First-principles data

[r²SCAN] boundary diffusion of Ag in hcp Ru along the (10-11)[1-210] symmetric tilt boundary (remark: this method missed its lab check): segregation energy referenced to the solute's lowest-energy site in bulk Ru (negative values favor segregation) = -0.32 eV